First-principles data

r2SCAN-L gives Mn2RhB2 (Cmmm) (+4.5% shear strain between [010] and [001]) a magnetization M of 1.22 μB/atom.